Calculated properties

Q: What does r²SCAN give for Ni2AlSi (P63/mmc)?
A: The ρ_calc is 5.97 g/cm3, the energy of cohesion is 4.98 eV atom⁻¹ and the DOS at the Fermi level is 0.266 per eV per atom.